Calculated properties

a single P adatom on the Zn(0001) surface was studied in r²SCAN+rVV10, where its d_min(adatom–Zn) at the lowest-energy adsorption site equals 2.27 Å, its adatom height at the lowest-energy site, relative to the outermost atom of the clean surface equals 2.03 Å, its q_Bader at the most stable adsorption site equals -0.67 e, its absolute Hirshfeld spin moment of the adatom at its most stable site equals 0.00 Bohr magnetons and its relative energy of the hcp site with respect to the fcc site equals -0.238 eV.